Within LAK on r2SCAN geometries, an O atom (bonded to 1 Ga and 3 Zn; 3.11 Å from the defect) at an O vacancy (charge 0; the missing O was bonded to 1 Ga and 3 Zn; nearest metals Zn at 1.4 Å, Zn at 1.8 Å, Zn at 2.1 Å, Ga at 2.2 Å and Ga at 3.5 Å) in amorphous ternary oxide containing gallium and zinc in a mole ratio of 1 to 1 (remark: such values missed their lab check; a learned potential made the glass) is found to have an oxygen-17 quadrupolar coupling C_Q of -3.02 MHz.

Within r²SCAN, an O atom (bonded to 1 In and 2 Ga; 3.92 Å from the defect) at an O vacancy holding one H (charge -1; as H on metal; the missing O was bonded to 1 In and 2 Ga; nearest metals In at 1.8 Å, Ga at 2.0 Å, Ga at 2.2 Å, Ga at 3.3 Å and Ga at 3.5 Å) in amorphous ternary oxide containing indium and gallium in a mole ratio of 1 to 5 (remark: such values missed their lab check; a learned potential made the glass; metals trap two of the electrons, and in HSE06 such forms are almost never as stable as charge +1) is found to have an oxygen-17 quadrupolar coupling C_Q of 4.98 MHz and an asymmetry parameter of the nuclear quadrupole interaction of 0.61.

An O atom (bonded to 2 In and 2 Zn at 2.02 to 2.22 Å) in amorphous ternary oxide containing indium and zinc in a mole ratio of 1 to 2 (defect-free, melt-quenched sample 3) was studied in HSE06 on r2SCAN geometries (remark: such values missed their lab check; a learned potential made the glass), where its oxygen-17 quadrupolar coupling C_Q equals 2.33 MHz.

Within HSE06 on r2SCAN geometries, an O atom (bonded to 2 In and 1 Zn at 1.98 to 2.06 Å) in amorphous InGaZnO_x (In/Ga/Zn molar ratio 5/1/6) (defect-free, melt-quenched sample 5) (remark: such values missed their lab check; a learned potential made the glass) is found to have an oxygen-17 quadrupolar coupling C_Q of 4.55 MHz.